Simulation summary

Calculations on a nanosheet of BiSbSeTe2 (space group No. 8) (2 layers) with r2SCAN+D3(BJ) yield a calculated smallest valence-to-conduction band gap at the same k-point of 0.694 eV.
Calculations on a (110)-oriented ZrRhZnIn surface (space group No. 216) (9.1 Å film) with hybrid DFT (HSE06) yield a calculated band-gap energy of 0.00 eV.
Calculations on a (010)-oriented Rb4NiO4 surface (space group No. 12) (12.7 Å film) with r2SCAN+rVV10 yield an electron affinity χ of 3.28 eV.
With DFT (r2SCAN), we obtain for a neutral native Li interstitial in Li2MgRuO4 (space group No. 10) (32-atom cell) a net magnetic moment of the simulation cell (spin only) of 7 μB and a maximum site-projected spin moment of 1.229 μB.
With BEEF-vdW, we obtain for a (10-10)-oriented CoO surface (space group No. 186) (14.9 Å film) (remark: not the ground state) a calculated band-gap energy of 0.00 eV.
With DFT (r2SCAN), we obtain for a (10-10)-oriented LiRhSe2 surface (space group No. 164) (6.5 Å film) an electron affinity χ of 5.33 eV.
Calculations on P substituting for S in CsLaS2 (space group No. 166) (1 in 14) with DFT (r2SCAN) yield a net magnetic moment of the simulation cell (spin only) of 0.998 μB and a maximum site-projected spin moment of 0.320 μB.
Calculations on Sc3CoCu2 (space group No. 65) with hybrid DFT (HSE06) yield a formation energy per atom of -0.34 eV atom⁻¹.
Calculations on the (11-20) surface of InGaNAs (space group R3m) (3.7 Å film) with DFT (r2SCAN) yield an E_surf of 0.27 J/m2.
Calculations on YZn2Al2 (space group No. 139) with DFT (PBEsol) yield a density of states N(E) averaged over approximately E_F ± 0.4 eV of 0.278 states/eV per atom.
Calculations on neutral interstitial O in Nb15In (space group No. 221) (32-atom cell, In-rich) with N12 (remark: doubtful: it includes the strain energy of another functional's geometry) yield a defect formation enthalpy ΔH_f of -3.51 eV.
With WC, we obtain for Sn substituting for In in AuCu4In (space group No. 216) (1 in 4) a density of states N(E) averaged over approximately E_F ± 0.4 eV of 0.346 states/eV per atom.
Calculations on RbCuMnTe2 (space group No. 22) with hybrid DFT (HSE06) yield a unit-cell parameter a of 6.239 Å, a b-axis lattice constant of 6.236 Å, a c lattice constant of 15.45 Å, a density of 5.075 g/cm³, a ⟨d_NN⟩ of 2.962 Å and an average distance d_avg from Te to the 4 nearest atoms of 2.744 Å.
Calculations on neutral interstitial O in Pb2CdSeTe2 (space group No. 156) (24-atom cell, from the pure elements) with rSCAN (remark: doubtful: it includes the strain energy of another functional's geometry) yield a defect formation enthalpy ΔH_f of -0.92 eV.
With DFT (PBEsol), we obtain for a (110)-oriented SrCa2Au3 surface (space group No. 123) (7.7 Å film) an E_surf of 0.69 J/m2.
With DFT (r2SCAN), we obtain for a neutral Ga monovacancy in La3Zn2Ga (space group No. 65) (24-atom cell) a mean outward relaxation of the nearest neighbours around the defect of -0.002 Å and a greatest distance moved by any host atom of 0.032 Å.
With PET-OMAD-S (machine-learned potential), we obtain for ordered Ta0.5Nb0.5W (space group No. 123) a G_H of 60.71 GPa, a VRH Young's modulus of 167.1 GPa, a C11 of 306.8 GPa, a C12 of 183.6 GPa, a C13 of 183.4 GPa and a C33 of 307.9 GPa.
With DFT (PBEsol), we obtain for a neutral Y interstitial in YCuSi (space group P63/mmc) (24-atom cell, from the pure elements) a defect formation enthalpy ΔH_f of 3.12 eV.
With hybrid DFT (HSE06), we obtain for a (010)-oriented MgCdZnSe3 surface (space group No. 44) (6.2 Å film) a calculated smallest valence-to-conduction band gap at the same k-point of 2.743 eV.
Calculations on ordered Tl2S0.5Se0.5 (space group No. 12) with hybrid DFT (HSE06) (remark: doubtful: it includes the strain energy of another functional's geometry) yield a formation energy per atom of -0.38 eV atom⁻¹.
With DFT (PBEsol), we obtain for Au3Ag9Sn4 (space group No. 156) a density of states N(E) averaged over approximately E_F ± 0.4 eV of 0.340 states/eV per atom.
Calculations on a neutral H interstitial in Sr2Au3Al4Sb (space group P-4m2) (30-atom cell, from the pure elements) with DFT (PBEsol) yield a defect formation enthalpy ΔH_f of 0.03 eV.
Calculations on Bi3AsS3 (space group No. 11) with DFT (r2SCAN) yield a unit-cell parameter a of 8.308 Å, a b-axis lattice constant of 4.132 Å and a c lattice constant of 11.63 Å.
Calculations on NdZnAsO (space group P4/nmm) with hybrid DFT (HSE06) yield a net spin moment of 0.75 μB per atom.